First-principles data

compound & symmetry & case & functional & remark & result \\
\hline
H-covered Ru(0001) (θ = 1 ML, fcc sites) & - & N atom (in C8H25MoN4; bonded to 2 C and Mo; N-C 1.45 Å, N-Mo 2.02 Å) of reacted Mo(NMe2)4 (turned into C8H25MoN4 (with H from the slab, on Ru)), coverage 0.99 per nm² & PBEsol ΔSCF on r2SCAN+rVV10 geometries & not checked against measurements; other products may be lower & core-level N 1s binding-energy shift (relative to N bonded to 2 C and Mo in gaseous Mo(NMe2)4, after adding the adsorbate-free surface's work function) -0.42 eV \\
W(110) (clean surface) & - & C atom (in C6H6N; bonded to H and 2 C, and to W of the surface; C-C 1.46 to 1.47 Å, C-surface W 2.18 Å; one of 3 alike) of the adsorbed product of the step aniline → NHPh* + H* (aniline dissociates at a bond to H), coverage 0.88 per nm² & r2SCAN ΔSCF on r2SCAN+rVV10 geometries & its lab check passed, but had no case like this; the product may have lower forms & C 1s core-level binding energy relative to E_F (calibrated against one experimental peak) 283.92 eV \\
amorphous TiO2 with 4.1 OH per nm² & - & reaction O-[C5H13O2Si]* + MoO2Cl2 → O-MoOCl2(O[C5H13O2Si])* at a full inhibitor layer of trimethoxy(propyl)silane (bound by Si(nPr)(OMe)3 + H* → SiC5H13O2* + CH4O; 2.0 per nm²), 1.46 nm² cell & r2SCAN+rVV10 & not checked against measurements; one patch of a glass that a learned potential made & reaction energy to the adsorbed products, relative to the separated reactants -0.55 eV \\
the gas-phase reaction TiI(OMe)3 → Ti(OMe)3 + I & - & - & PBE0-D3(BJ) & - & bond strength as the dissociation enthalpy at T = 298 K 274.6 kJ/mol; reaction entropy at 298 K and 1 bar 171 J/(mol K) \\
gaseous Al(O)H⁻ & - & doublet, anion of: hydridooxoaluminium & ωB97X-D3(BJ) & - & ω_1 (harmonic, 3 modes in ascending order) 561 cm-1; ω_2 (harmonic, 3 modes in ascending order) 978 cm-1; ω_3 (harmonic, 3 modes in ascending order) 1554 cm-1 \\
α-quartz SiO2 & - & Hg atom occupying a Si lattice site, net spin 0 μB at charge 0 and 1 μB at charge -1, in a metastable form at charge 0 & HISS & a lower electronic state was found; such values missed their lab check & vertical emission energy for recombination of a conduction band electron with the defect in charge state 0 4.40 eV; vertical photoionisation energy for electron release from charge state -1 7.36 eV; E_em^vert (h⁺ capture, initial q = -1) 1.62 eV; vertical photoionisation energy for hole release from charge state 0 4.57 eV \\
diamond cubic Si & Fd-3m & H on Si's site, charge +1, H relaxed off the site, like an interstitial beside a vacancy, no free-carrier scattering, 1e20 defects/cm³ & PBEsol (partly with r2SCAN force constants) + T-matrix and Boltzmann transport & the same calculation in r2SCAN missed its lab check on dopants that give free carriers; from a small supercell, whose images affect the defect strongly; rough, as an atom is too loosely held to be harmonic; sensitive to a small gap between the defect's levels & average inverse phonon lifetime due to defects at 1 THz 52 ns⁻¹; average inverse phonon lifetime due to defects at 1.5 THz 220 ns⁻¹; average inverse phonon lifetime due to defects at 2 THz 57 ns⁻¹; average inverse phonon lifetime due to defects at 3 THz 120 ns⁻¹; average inverse phonon lifetime due to defects at 4 THz 130 ns⁻¹; average inverse phonon lifetime due to defects at 6 THz 130 ns⁻¹ \\
clean Si(001)-(2×1) capped with a single atomic layer of Ge & - & reaction Al (adatom) + Ge (top layer) → Al (top layer) + Ge (adatom) (incorporation of an adatom), 2.36 nm² cell & HSE06-D3(BJ)//r2SCAN+rVV10 & not checked against measurements; includes a rearrangement of the surface & incorporation energy (negative if favourable) 0.03 eV \\
beta-Ga2O3 & C2/m & C on Ga's site, tetrahedral Ga site, charge +1, C relaxed off the site & HSE06 & - & C self-force constant along the softest principal axis 21.9 eV/Å²; C self-force constant in the principal direction of intermediate stiffness 67.0 eV/Å²; largest eigenvalue of the on-site force-constant matrix of C 71.0 eV/Å² \\
gas-phase dissociation SnF4(NMe3)⁺ (in loosely held pieces) → SnF3(NMe3)⁺ + F & - & - & ωB97M-V//ωB97X-D3(BJ) & not checked against measurements & dissociation energy at 0 K 3.03 eV \\
hydroxylated (111) surface of bixbyite-type Y2O3 with a bridging OH coverage of 3.1 nm⁻² & - & surface Y atom (bonded to 5 O, and to S of the adsorbate; 1.5 Å below the adsorbate-free surface's top heavy atom; one of 3 alike) beside the adsorbed product of the step OH* + EtSH → SEt* + H2O, coverage 0.52 per nm² & r2SCAN+rVV10 & the product may have lower forms & distance from Y to its nearest bonded O neighbour 2.25 Å; d_max(Y–O) 2.28 Å; surface–adsorbate Y–S bond length 3.02 Å \\
unsupported 6-cation-layer slab model of the (100) surface of cubic fluorite CeO2 (Fm-3m) & - & with 4 H2O taken up on each face per 29 Å² cell & HSE06 on r2SCAN+rVV10 geometries & this method missed its lab check; some molecules are loosely bound and turn easily; sensitive to the arrangement of H; the k-mesh can miss a band edge & ionisation energy I from bulk E_v (mean of top and bottom faces) 8.08 eV \\
gaseous AlCl(NH2) & - & name: amidochloroaluminium & binary-encounter-Bethe (BEB) theory on Hartree-Fock orbitals with an ωB97M-V threshold & not checked against measurements & total cross section for ionization by electron impact at 70 eV 8.78 Å²; total cross section for ionization by electron impact at 100 eV 8.32 Å²; total cross section for ionization by electron impact at 200 eV 6.36 Å²; total cross section for ionization by electron impact at 500 eV 3.63 Å²; total cross section for ionization by electron impact at 1000 eV 2.17 Å² \\
antimony-doped SiGe (F-43m) with a dopant concentration of 8.7×10²⁰ atoms/cm³ (3.7% of the silicon replaced) & - & ordered alloy, periodic array of neutral dopants, at the undoped r2SCAN lattice, no spin-orbit coupling & HSE06 on r2SCAN geometries & this method missed its lab check & calculated doped-minus-undoped band gap difference using the host-like band edges -0.042 eV \\
gaseous GeH3Et & - & name: ethylgermane & ωB97M-V//ωB97X-D3(BJ) & - & change in cation energy upon geometry optimization from the neutral structure -1.05 eV \\
a-In–Ga–Zn–O with cation ratio In:Ga:Zn = 5:1:6 & - & O atom (bonded to 1 In and 3 Zn; 2.58 Å from the defect) at interstitial H (charge -1; as a hydroxyl; nearest metals Zn at 2.4 Å, In at 2.6 Å, In at 2.8 Å, In at 2.9 Å and In at 3.1 Å) & LAK on r2SCAN geometries & such values missed their lab check; a learned potential made the glass; metals trap two of the electrons, and in HSE06 such forms are almost never as stable as charge +1; includes a lasting rearrangement of the glass & NQCC C_Q for ¹⁷O 2.77 MHz \\